Computed values

| formula | symmetry | system | theory | remark | result |
|---|---|---|---|---|---|
| La3IrAu | Cmcm | neutral H interstitial, 30-atom cell | r2SCAN | - | DOS within ~0.4 eV of EF 0.851 states/eV per atom |
| Sn2InNi3 | P6/mmm | neutral Sn-site vacancy, 36-site supercell | BEEF-vdW | - | DOS within ~0.4 eV of EF 0.506 states/eV per atom |
| V2Ti3ZrSi6 | Pm | neutral Ti-site vacancy (next to 8 Si, 2 Ti and 2 V), 24-site supercell | HSE06 | - | DOS within ~0.4 eV of EF 0.468 states/eV per atom |
| TlRuTeO6 | P312 | neutral He interstitial, 27-site supercell | r2SCAN | - | DOS within ~0.4 eV of EF 0.258 states/eV per atom; DOS spin polarization near EF -33.47 %; total spin moment per cell 3.774 Bohr magnetons; largest local magnetic moment (spin contribution) 1.254 Bohr magnetons |
| MoTa5Hf2C6 | P1 | neutral Ta-site vacancy (site 4 of 5), 28-site supercell | MS-B86bl | - | DOS within ~0.4 eV of EF 0.327 states/eV per atom |
| YLa2P2 | P4/mbm | - | r2SCAN | - | DOS within ~0.4 eV of EF 0.743 states/eV per atom |
| Mo2W4VTa | P-4m2 | neutral W-site vacancy (site 3 of 3), 32-site supercell | r2SCAN+D3(BJ)-ATM | - | DOS within ~0.4 eV of EF 0.570 states/eV per atom |
| Ag4TiSc | P4/mmm | - | PBEsol | - | DOS within ~0.4 eV of EF 0.506 states/eV per atom; DOS spin polarization near EF 12.00 %; largest local magnetic moment (spin contribution) 0.420 Bohr magnetons |
| Ti2NbMn3 | P4/mmm | neutral Mn vacancy (next to 4 Nb and 4 Ti), 24-atom cell | r2SCAN | doubtful | DOS within ~0.4 eV of EF 0.760 states/eV per atom; DOS spin polarization near EF -39.23 %; total spin moment per cell 8.823 Bohr magnetons; largest local magnetic moment (spin contribution) 3.208 Bohr magnetons |
| AlGaCu2Sc4 | R-3m | - | optPBE-vdW | - | DOS within ~0.4 eV of EF 0.761 states/eV per atom |
| antiperovskite TlCa3N | - | neutral Ca-site vacancy, 40-site supercell | r2SCAN | - | DOS within ~0.4 eV of EF 0.627 states/eV per atom |
| SnPd2SrP | Fmm2 | - | optB88-vdW | - | DOS within ~0.4 eV of EF 0.449 states/eV per atom |
| lautite (CuAsS) | Pnma | Pb substituting for As, 1 in 16 | HSE12s | - | DOS within ~0.4 eV of EF 0.116 states/eV per atom |
| Y2PdSe | R-3m | Te substituting for Se, 1 in 7 | MS1 | - | DOS within ~0.4 eV of EF 0.599 states/eV per atom |
| RhCr2 | Fd-3m | Co on the Rh site, substituted fraction x = 1/8 | r2SCAN-L | - | DOS within ~0.4 eV of EF 0.908 states/eV per atom |
| In4PtIrSc2 | Amm2 | neutral Sc-site vacancy (next to 2 Pt), 24-site supercell | PBEsol | - | DOS within ~0.4 eV of EF 0.496 states/eV per atom |